DFT results

Within PBEsol + non-self-consistent spin-orbit coupling on rescaled r2SCAN geometries, an isolated 1.11 nm thick (111) slab of cubic iridium (Ir) (space group Fm-3m) (5 atomic layers, with 7.8 F atoms/nm² adsorbed in an ordered layer on the top face, 300 K, current along [1-21]) (remark: not checked against measurements) is found to have a ballistic conductance per unit width for a Fermi level shift of -0.2 eV of 21.2 G₀/nm, a ballistic conductance per unit width for a Fermi level shift of -0.1 eV of 21.4 G₀/nm, a ballistic conductance per unit width for a Fermi level shift of +0.1 eV of 19.8 G₀/nm and a ballistic conductance per unit width for a Fermi level shift of +0.2 eV of 18.8 G₀/nm.
A S atom occupying a C lattice site in monoclinic tetraboron carbide (B4C) (space group Cm) (on the 2a site with 6 B neighbours at a mean 1.74 Å) was studied in r²SCAN, where its unpaired electron count at charge +2 equals 0.0, its unpaired electron count at charge 0 equals 0.0, its unpaired electron count at charge -1 equals 1, its unpaired electron count at charge -2 equals 0.0 and its S site-projected magnetic moment inside the PAW augmentation sphere, defect charge -1 equals 0.09 μB.
The reaction HF(g) → HF(surface, split or whole) on rearranged form of fluorinated monoclinic ZrO2(-111), with F, after adsorbing 6.0 HF per nm² (1.33 nm² cell) was studied in r2SCAN+rVV10 (remark: not checked against measurements; a rebuilt layer, which a real surface needn't reach), where its cumulative average reaction energy up to this coverage, starting from zero equals -1.13 eV and its mean energy of reaction for raising the coverage from 4.5 per nm² to this value equals -1.31 eV.
the surface dissociation step CH3CCHC* + * → CH2CCHC* + H* on Al/Ir-terminated IrAl(110) was studied in rev-vdW-DF2 (remark: this method missed its lab check), where its forward activation barrier from the adsorbed reactant equals 0.64 eV.
Within ωB97X-D3(BJ), the gas-phase reaction of RhCl(CO)2 with CH3CH(CH3)OH to form Rh(CH3CH(CH3)O)(CO)2 by proton transfer and HCl elimination is found to have a length of the newly formed Rh–O bond in the first product of 1.98 Å, a Mayer's bond order for the new rhodium-oxygen bond in the first-listed product of 0.57, a Hirshfeld partial charge on the Rh atom of the first product of 0.20 e, a d(H–Cl) of the new bond in the second product of 1.28 Å and a Mayer bond order of the second product's new hydrogen–chlorine bond of 0.99.
Within ωB97M-V/SMD//B3LYP-D4 with 12 explicit outer waters, aqueous [Cu(C3H3NS)(H2O)5]²⁺ (octahedral, doublet, ligand bound by 1 ring N; ligand, in any protonation state: thiazole) is found to have a sum of IAO charges on the outer-shell water molecules of 0.49 e.
non-polar orthorhombic (Pbcn) HfO2 with Y on 3.12% of the cation sites and Nb on 3.12% of the cation sites (stress-free, one quasi-random Hf30YNbO64 cell) was studied in r²SCAN (remark: not checked against measurements), where its E − E_Pca2_1 equals 19.1 meV per formula unit.
Within r2SCAN+rVV10, one Ne atom in vitreous HfSiO4 (at one cell's lowest site, centred 3.04 Å from the nearest atom of the undisturbed glass, closest contact Ne to O 3.05 Å, at rest) (remark: a learned potential made the glass) is found to have a QTAIM charge of Ne of -0.02 e, a Δr_max of the host atoms of 0.02 Å and a distortion energy of the glass matrix of 0.00 eV.
An O atom (of a hydroxyl; neighbours Zn at 2.01 Å (which has 4 O), Ga at 2.19 Å (5 O), In at 2.21 Å (6 O); H at 0.980 Å; 0.98 Å from the defect) at interstitial H (charge +1; as a hydroxyl; nearest metals Zn at 2.3 Å, In at 2.3 Å, Zn at 2.4 Å, Ga at 2.7 Å and Zn at 3.0 Å) in a-InGaZnO (In:Ga:Zn = 2:1:3) was studied in HSE06 ΔSCF on r2SCAN geometries (remark: a learned potential made the glass; without the cell's charged background, about 0.2 eV higher per unit of positive charge), where its ΔE_B(O 1s) with respect to the pristine-film O average equals 1.70 eV.
A surface Mo atom (bonded to O and 10 Mo, and to 2 O and Ru of the adsorbate; 1.0 Å below the adsorbate-free surface's top heavy atom) beside reacted RuO4 (split into O3Ru (on Mo) and O (on Mo)) on Mo(110), with half a layer of O in threefold hollows (2×1) (coverage 0.89 per nm²) was studied in PBEsol ΔSCF on r2SCAN+rVV10 geometries (remark: its lab check passed, but had no case like this; other products may be lower), where its Mo 3d5/2 binding energy (referenced to the Fermi level, calibrated to one measured line) equals 228.36 eV and its Mo 3d5/2 binding energy shift relative to the substrate peak equals 0.47 eV.
Within rev-vdW-DF2//r2SCAN+rVV10, the reaction AsH3(g) → AsH2* + H* (dissociative adsorption) at the two atoms of one dimer (bare Ge and bare Ge) on clean Si(001)-(2×1) with a top layer of Ge (2.36 nm² cell) (remark: not checked against measurements) is found to have a reactant adsorption energy (negative if bound) of -0.68 eV and a reaction energy from separated reactants to product of -1.49 eV.
Within transition-state theory on rev-vdW-DF2//r2SCAN+rVV10, the reaction Ru(EtCp)(NC4H4) → C11H12NRu* + H* (by C-H scission; Ru(EtCp)(NC4H4) = (ethylcyclopentadienyl)(pyrrolyl)ruthenium) at a full inhibitor layer of butanethiol (bound by BuSH → C4H9S* + ½ H2; 5.7 per nm²), less one molecule per cell, on clean Ru(0001) (1.57 nm² cell, gas at 10 Pa) (remark: not checked against measurements; an unconfirmed saddle; assumes that the H is carried off; with estimated vibrations) is found to have a log10 of the net rate per site in s⁻¹ at 150 °C, ignoring competing reactions of -10.3, a log10 of the net rate per site in s⁻¹ at 250 °C, ignoring competing reactions of -8.6 and a log10 of the net rate per site in s⁻¹ at 350 °C, ignoring competing reactions of -7.5.
Within ωB97M-V/SMD//B3LYP-D4, the aqueous cleavage of the Si-O bond of Si(OSi(OH)3)(OH)2-OSi(OH)3 (a cluster model of SiO2) by water (3 further explicit waters, in pure water, associative path) (remark: this method missed its lab check) is found to have a free energy of activation ΔG_act (25 °C, max. rise from reactants or any prior minimum) of 81.2 kJ/mol and a base-10 logarithm of the per-bond Eyring rate (s⁻¹) in neat water at 25 °C of -1.4.
A Nb atom occupying an Al lattice site in alpha-aluminum(III) oxide (space group R-3c) was studied in r²SCAN (remark: the spin is unsure), where its unpaired electron count at charge +2 equals 0.0, its unpaired electron count at charge +1 equals 1, its unpaired electron count at charge 0 equals 2, its unpaired electron count at charge -1 equals 3, its Nb site-projected magnetic moment inside the PAW augmentation sphere, defect charge +1 equals 0.78 μB and its Nb site-projected magnetic moment inside the PAW augmentation sphere, defect charge 0 equals 1.52 μB.
Within PBEsol on r2SCAN+rVV10 geometries, rutile-type TiO2 with 2 substitutional Ga on the Ti sublattice and 1 vacancy on the O sublattice per 16-formula-unit cell (lowest arrangement found, stress-free, space group Cm, the ideal rutile cell's axes a ≤ b) (remark: not checked against measurements) is found to have a mean Ti Born charge Z* parallel to a of 5.65 e, an avg. Ti Born effective charge (BEC, bb component) of 5.65 e, a site-averaged BEC of Ti along c of 7.23 e, a mean Ga Born charge Z* parallel to a of 4.11 e, an avg. Ga Born effective charge (BEC, bb component) of 4.11 e and a site-averaged BEC of Ga along c of 3.47 e.
the conversion of Al(N(CH3)2)3* and RhCl(CO)2* into Al(N(CH3)2)3Cl* and Rh(CO)2* on aluminum/rhodium-terminated RhAl(110) was studied in r2SCAN+rVV10//rev-vdW-DF2 (remark: this method puts whole depositions too far uphill), where its Δ_rE for separately adsorbed species equals -0.65 eV.
benzotriazole adsorbed on W(110), with half a layer of O in threefold hollows (2×1) (coverage 0.88 per nm², intact) was studied in rev-vdW-DF2 (remark: not checked against measurements), where its E_ad (negative values indicate attraction to the surface) equals -2.06 eV.
the aqueous cleavage of the Si-O bond of Si(CH3)3-OSi(OH)3 (a cluster model of a silylated oxide or low-k film) by F⁻ with NH4⁺ (3 further explicit waters, etchant at 1 mol/L, its parts already together, associative path) was studied in ωB97M-V/SMD//B3LYP-D4 (remark: this method missed its lab check), where its Gibbs free energy of the reactant complex relative to the separated reactants at 25 °C equals 15.0 kJ/mol, its ΔG of TS1 for Si-F bond formation at 25 °C with respect to the separate reactants equals 75.9 kJ/mol, its Gibbs free energy of the intermediate (adduct) relative to the separated reactants at 25 °C equals 72.9 kJ/mol, its G(TS2) − G(separated reactants) for the Si–O bond-breaking step at 25 °C equals 85.8 kJ/mol and its free energy of the product complex with respect to the isolated reactants at 25 °C equals 39.9 kJ/mol.
Within RPBE ΔSCF on r2SCAN+rVV10 geometries, a surface Co atom (bonded to 7 Si, and to Si of the adsorbate; 0.5 Å below the adsorbate-free surface's top heavy atom) beside intact adsorbed SiCl2 on CoSi2(111) (bare, Si-Co-Si termination) (coverage 0.91 per nm²) (remark: its lab check passed, but had no case like this) is found to have a Co 2p3/2 binding energy shift relative to the substrate peak of -0.01 eV.
Within r²SCAN, an O vacancy near the interface of amorphous HfO2 on amorphous InGa3Zn2O8 (0.2 Å into the amorphous HfO2 from interface 1) (remark: one site in one model; shallow levels aren't counted; includes a wider rearrangement of the stack; a lower structure may be missing) is found to have a lowest-formation-energy charge state across the whole amorphous InGa3Zn2O8 band gap of 2 e.
O-deficient, La-doped monoclinic Hf0.5Zr0.5O2 (P21/c), 6.25% of cation sites holding La and 1.56% of O sites empty for charge neutrality (clamped to the polar phase's (111) plane at 0% biaxial strain, in its own lowest orientation, one quasi-random Hf15Zr15La2O63 cell) was studied in r2SCAN+rVV10 (remark: the monoclinic phase is strongly distorted), where its CN_eff(La) equals 6.1, its average bond length of La equals 2.366 Å, its CN_eff(Hf) equals 6.6, its average bond length of Hf equals 2.115 Å, its CN_eff(Zr) equals 6.5 and its average bond length of Zr equals 2.127 Å.
an isolated neutral Na–Rb atom pair (lowest electronic state found, relative to the separate atoms) was studied in scalar-relativistic r2SCAN (remark: not checked against measurements), where its energy relative to the separated atoms at R = 1.8 Å equals 5.193 eV, its energy relative to the separated atoms at R = 2 Å equals 2.741 eV, its energy relative to the separated atoms at R = 2.2 Å equals 1.478 eV, its energy relative to the separated atoms at R = 2.4 Å equals 0.762 eV, its energy relative to the separated atoms at R = 2.6 Å equals 0.312 eV and its energy relative to the separated atoms at R = 2.8 Å equals 0.007 eV.
Within rev-vdW-DF2//r2SCAN+rVV10, single-layer MoS2 with 11.5 adsorbed Cl atoms per nm² (1.40 nm² cell) (remark: a rebuilt layer, which a real surface needn't reach) is found to have a ΔV_vac relative to the unmodified surface, referenced to the bulk-like potential in the slab interior of 0.72 eV.
Within scalar-relativistic r2SCAN, an isolated neutral Sn–Hg atom pair (lowest electronic state found, positive if the Hg end is positive) is found to have an electric dipole moment at an internuclear distance of 1.5 Å of 0.21 D, an electric dipole moment at an internuclear distance of 1.6 Å of 0.45 D, an electric dipole moment at an internuclear distance of 1.8 Å of 0.79 D, an electric dipole moment at an internuclear distance of 2 Å of 1.03 D, an electric dipole moment at an internuclear distance of 2.2 Å of 1.20 D and an electric dipole moment at an internuclear distance of 2.4 Å of 1.34 D.
the homogeneous gas reaction in which GaF3 and SiH2Cl2 swap ligands to yield GaHF2 and SiHCl2F was studied in transition-state theory with Eckart tunneling on CCSD(T)//ωB97X-D3(BJ) (remark: not checked against measurements; its basis overbinds saddles with such heavy atoms, so the barrier is probably too low), where its log10 of the bimolecular rate constant in cm³/(molecule·s) at 100 °C (high-pressure limit) equals -16.1, its log10 of the bimolecular rate constant in cm³/(molecule·s) at 200 °C (high-pressure limit) equals -15.8, its log10 of the bimolecular rate constant in cm³/(molecule·s) at 300 °C (high-pressure limit) equals -15.5 and its log10 of the bimolecular rate constant in cm³/(molecule·s) at 400 °C (high-pressure limit) equals -15.3.
an isolated neutral He–Co atom pair (lowest electronic state found, classical scattering by the repulsive part of the potential, by centre-of-mass energy) was studied in scalar-relativistic LDA (remark: not checked against measurements), where its σ_m at 100 eV equals 1.11 Å², its σ_m at 300 eV equals 0.547 Å², its σ_m at 1000 eV equals 0.221 Å² and its σ_m at 3000 eV equals 0.0776 Å².
cation-codoped polar orthorhombic ZrO2 containing Mg (3.12% of cation sites) and W (3.12% of cation sites) (stress-free, one quasi-random Zr30MgWO64 cell, single domain, axis 1 the long one and 3 along the polarization as counted from fluorite) was studied in r2SCAN+rVV10 (remark: not checked against measurements), where its piezoelectric coefficient d33 equals -2.7 pm/V, its piezoelectric coefficient d31 equals -4.2 pm/V, its piezoelectric coefficient d32 equals -3.0 pm/V, its piezoelectric coefficient d15 equals -3.8 pm/V, its piezoelectric coefficient d24 equals 8.5 pm/V and its effective piezoelectric coefficient d33,f of a clamped film along c equals -4.83 pm/V.
Within r²SCAN, a Mo atom occupying a Cu lattice site in θ-copper dialuminide (space group I4/mcm) (remark: not checked against measurements) is found to have a lowest principal value of the force dipole tensor (positive when it dilates the crystal) of 6.3 eV, a P_2, elastic dipole tensor eigenvalue with P_1 ≤ P_2 ≤ P_3 (positive for expansion) of 7.1 eV and a largest eigenvalue of the defect force-dipole tensor (positive when the defect expands the lattice) of 7.1 eV.
the AlH(CH3)2* + RuF5* → AlH(CH3)2F* + RuF4* step on the (100) surface of RuAl with Al termination was studied in rev-vdW-DF2, where its stretched Ru-F bond length in the TS geometry (bond breaking) equals 2.76 Å, its length of the forming Al-F bond in the transition state equals 4.10 Å, its ν_imag of the transition state (magnitude, slab frozen) equals 192 cm-1, its transition-state net Bader charge of the adsorbate equals -3.61 e and its ZPE correction to E_a,fwd equals -0.03 eV.
Within r2SCAN+rVV10, Me2O adsorbed on bare Cu(111) (coverage 1.14 per nm², intact) (remark: this method missed its lab check) is found to have an E_ad (negative values indicate attraction to the surface) of -0.61 eV.
Within transition-state theory on optB88-vdW//r2SCAN+rVV10 (no better than guessing on published processes), the initial uptake of bis(ethylcyclopentadienyl)ruthenium after the inhibitor aniline (100 Pa; a layer with a one-molecule gap in each cell wherever it stays) on bare Ru(0001) versus 4H-SiC(0001), with one H on each top Si atom (precursor at 10 Pa) (remark: r2SCAN+rVV10 missed its lab check on sticking probabilities; first steps on ideal surfaces, not a film's selectivity; this approach missed its lab check on selectivity; uptake on H-terminated SiC is rough; uptake on Ru(0001) may be too high) is found to have a log10 of the uptake rate on Ru(0001) over that on H-terminated SiC (150 °C) of 33.5, a log10 of the uptake rate on Ru(0001) over that on H-terminated SiC (250 °C) of 27.9 and a log10 of the uptake rate on Ru(0001) over that on H-terminated SiC (350 °C) of 24.1.
Within GGA-PBEsol, cleavage through a sheet of Te on Co sites in the (0001) plane of Co (space group P63/mmc) (4.78 Te per nm² or 1 per 4 primitive cells of the plane, neutral cell, cut between atomic planes 1.98 Å apart) (remark: not checked against measurements) is found to have a change in the work of rigid separation from the pure host value, per tellurium atom of -1.83 eV, a maximum traction under rigid separation of 27.4 GPa and a relative change in peak traction with respect to the pure crystal of -24.6 %.